a 6-atom Pt cluster on Si(111), with one CH3 on each top Si atom (lowest form found, unreacted with the surface) was studied in HSE06+D3(BJ)//r2SCAN+rVV10 (remark: the same calculation in r2SCAN+rVV10 missed its lab check; a larger cell may hold a lower, longer shape; includes a reaction with the surface; rests on an intact structure that is metastable against reacting with the surface), where its per-atom dissociation energy of the supported cluster into isolated adatoms equals -0.63 eV. 3-atom Mo cluster on α-cristobalite SiO2(101) with 4.9 F per 100 Å² (best structure from the search, no reaction with the substrate) was studied in rev-vdW-DF2 (remark: the same calculation in r2SCAN+rVV10 missed its lab check; rests on an intact structure that is metastable against reacting with the surface; the program warned about an electronic state; the flat form isn't level), where its per-atom dissociation energy of the supported cluster into isolated adatoms equals 2.55 eV, its detachment energy of one atom to an isolated adatom equals 3.29 eV, its excess energy per atom relative to the bulk metal equals 4.01 eV and its average energy per atom needed to remove all atoms of the cluster from the surface to vacuum as free atoms equals 2.75 eV. Within DFT-PBEsol, Cu ad-cluster of 2 atoms on Ru(0001) (best structure from the search, no reaction with the substrate) (remark: the same calculation in r2SCAN+rVV10 missed its lab check) is found to have a per-atom dissociation energy of the supported cluster into isolated adatoms of 0.10 eV, a detachment energy of one atom to an isolated adatom of 0.20 eV, an excess energy per atom relative to the bulk metal of 0.35 eV and an average energy per atom needed to remove all atoms of the cluster from the surface to vacuum as free atoms of 3.72 eV. Within RPBE, Ni_5/θ-TaN(0001)-Ta (clean surface, Ta-terminated) (best structure from the search, no reaction with the substrate) (remark: the same calculation in r2SCAN+rVV10 missed its lab check) is found to have a per-atom dissociation energy of the supported cluster into isolated adatoms of 0.01 eV, a detachment energy of one atom to an isolated adatom of 0.14 eV, an excess energy per atom relative to the bulk metal of -0.44 eV, an average energy per atom needed to remove all atoms of the cluster from the surface to vacuum as free atoms of 4.57 eV and an energy to split into supported clusters of 3 and 2 atoms of 0.13 eV. Mn_3 on TiN(111) whose next N layer is fully replaced by NH (best structure from the search, no reaction with the substrate) was studied in DFT-PBEsol (remark: the same calculation in r2SCAN+rVV10 missed its lab check; rests on an intact structure that is metastable against reacting with the surface; its magnetic state differs between methods; an idealized termination), where its per-atom dissociation energy of the supported cluster into isolated adatoms equals 0.45 eV and its average energy per atom needed to remove all atoms of the cluster from the surface to vacuum as free atoms equals 3.36 eV. Within rev-vdW-DF2, Pt ad-cluster of 5 atoms on a freestanding MoS2 sheet one layer thick, lacking one in 16 of its top S atoms (best structure from the search, no reaction with the substrate) (remark: the same calculation in r2SCAN+rVV10 missed its lab check; each separated part has a vacancy of its own) is found to have a per-atom dissociation energy of the supported cluster into isolated adatoms of -1.14 eV, a detachment energy of one atom to an isolated adatom of -1.16 eV and an energy to split into supported clusters of 3 and 2 atoms of 0.14 eV. a 5-atom rhodium cluster supported on fluorinated α-Al2O3(0001) at a bridging fluorine coverage of 15.3 nm⁻² (best structure from the search, no reaction with the substrate) was studied in rev-vdW-DF2 (remark: the same calculation in r2SCAN+rVV10 missed its lab check), where its per-atom dissociation energy of the supported cluster into isolated adatoms equals 3.02 eV, its detachment energy of one atom to an isolated adatom equals 4.29 eV, its excess energy per atom relative to the bulk metal equals 2.96 eV, its average energy per atom needed to remove all atoms of the cluster from the surface to vacuum as free atoms equals 3.15 eV and its energy to split into supported clusters of 3 and 2 atoms equals 4.77 eV.